With r2SCANh, we obtain for tetragonal HgSO4 (mercuric sulfate) (I-4) a magnetization M of 0.00 μ_B/atom.
With r2SCAN+U, we obtain for Ca4MnO5 (I4/m) a magnetization M of 0.00 μ_B/atom.